Calculated properties

[DFT (PBEsol)] ScNbPd6 [P4/mmm]: average DOS within approximately ±0.4 eV of the Fermi level = 0.477 states/eV per atom
[DFT (r2SCAN)] Zr2VSi2 [P4/mbm], neutral vanadium antisite on the Si site, supercell size: 30 atoms: average DOS within approximately ±0.4 eV of the Fermi level = 0.717 states/eV per atom
[DFT (PBEsol)] Pt2Si (diplatinum silicide) [I4/mmm], Pb atom occupying a Pt lattice site (PbPt), site fraction 1/16: average DOS within approximately ±0.4 eV of the Fermi level = 0.354 states/eV per atom
[vdW-DF-C09] Mn9Si2Ge [P-3m1]: average DOS within approximately ±0.4 eV of the Fermi level = 1.451 states/eV per atom, spin polarization near the Fermi level = 14.12 %, largest local magnetic moment (spin contribution) = 2.047 μB
[hybrid DFT (HSE06)] SrGa6 [P4/mmm]: average DOS within approximately ±0.4 eV of the Fermi level = 0.241 states/eV per atom
[BEEF-vdW] Sn2Ge7C3 [Cm]: average DOS within approximately ±0.4 eV of the Fermi level = 0.068 states/eV per atom
[DFT (r2SCAN)] La3B2N4 [Immm]: average DOS within approximately ±0.4 eV of the Fermi level = 0.134 states/eV per atom
[hybrid DFT (HSE06)] CaMgAgAu4 [I-4m2]: average DOS within approximately ±0.4 eV of the Fermi level = 0.284 states/eV per atom, energy of mixing ΔE_mix (reference states: CaMgAg5 and CaMgAu5, both in space group I-4m2) = -38.74 meV atom⁻¹
[HSE12] Y8IrZn2 [P-1], neutral Ir self-interstitial (Ir_i), supercell size: 33 atoms: average DOS within approximately ±0.4 eV of the Fermi level = 0.551 states/eV per atom
[HSE12] MgCo6Zn6 [C2/m], Au atom occupying a Co lattice site (AuCo) (site 1 of 2), site fraction 1/12: average DOS within approximately ±0.4 eV of the Fermi level = 0.199 states/eV per atom, spin polarization near the Fermi level = 30.13 %, net spin magnetization integrated over the cell = 19.21 μB, largest local magnetic moment (spin contribution) = 1.955 μB
[DFT (PBEsol)] Y8SiBi3Te4 [R-3m], neutral Y vacancy (next to 2 Bi, 1 Si and 3 Te), 32-atom cell: average DOS within approximately ±0.4 eV of the Fermi level = 0.295 states/eV per atom
[r²SCAN+rVV10] Ba8Pt3Pd2 [C2/m], neutral Pd antisite on the Pt site (PdPt) (site 2 of 2), supercell size: 26 atoms: average DOS within approximately ±0.4 eV of the Fermi level = 0.503 states/eV per atom
[vdW-DF3-opt2] Zr2Cu2Zn [P4/mbm], Hg atom occupying a Zn lattice site (HgZn), site fraction 1/6: average DOS within approximately ±0.4 eV of the Fermi level = 0.922 states/eV per atom
[AM05] SrLa3Al8 [P3m1], Ga atom occupying an Al lattice site (GaAl) (site 1 of 4), site fraction 1/24: average DOS within approximately ±0.4 eV of the Fermi level = 0.615 states/eV per atom
[hybrid DFT (HSE06)] HfRhGe [P31m]: average DOS within approximately ±0.4 eV of the Fermi level = 0.387 states/eV per atom
[BEEF-vdW] VPt2Pd6 [Fmmm]: average DOS within approximately ±0.4 eV of the Fermi level = 1.089 states/eV per atom
[HISS] La2Co3NiSi4 [C222], Zn atom occupying a Co lattice site (ZnCo) (site 1 of 3), site fraction 1/9: average DOS within approximately ±0.4 eV of the Fermi level = 0.252 states/eV per atom, spin polarization near the Fermi level = 3.71 %, largest local magnetic moment (spin contribution) = 1.922 μB
[mTASK] Zr2Ni3Sn2 [R3m], neutral Sn vacancy (VSn) (7-fold site), supercell size: 28 atoms: average DOS within approximately ±0.4 eV of the Fermi level = 0.414 states/eV per atom
[DFT-LDA] Hf4NiSi [P4/mcc], neutral Hf vacancy (VHf), supercell size: 24 atoms: average DOS within approximately ±0.4 eV of the Fermi level = 0.976 states/eV per atom
[r²SCAN+SOC] PtAl8 [I4/mmm]: average DOS within approximately ±0.4 eV of the Fermi level = 0.361 states/eV per atom
[DFT-LDA] Ti2CoGa [P4/mmm], Pd atom occupying a Co lattice site (PdCo), site fraction 1/8: average DOS within approximately ±0.4 eV of the Fermi level = 1.025 states/eV per atom
[r²SCAN+SOC] SrCoSi [P4/nmm], neutral N at an interstitial site (N_i), supercell size: 24 atoms: average DOS within approximately ±0.4 eV of the Fermi level = 0.513 states/eV per atom
[DFT (PBEsol)] La2Pt6Pd2P [Cm], neutral La self-interstitial (La_i), supercell size: 33 atoms: average DOS within approximately ±0.4 eV of the Fermi level = 0.443 states/eV per atom
[v2-sregTM] full-Heusler Co2FeAl, vanadium atom occupying an Al lattice site, 12.5% V doping: average DOS within approximately ±0.4 eV of the Fermi level = 0.332 states/eV per atom, spin polarization near the Fermi level = 28.25 %, net spin magnetization integrated over the cell = 41.86 μB, largest local magnetic moment (spin contribution) = 2.818 μB